{"formula": "a single Co adatom on graphene", "xc": "PBEsol", "remark": "the same calculation in r2SCAN+rVV10 missed its lab check on metal adatoms; functionals disagree on its spin", "adsorption energy from the free atom (negative if bound) [eV]": -1.766}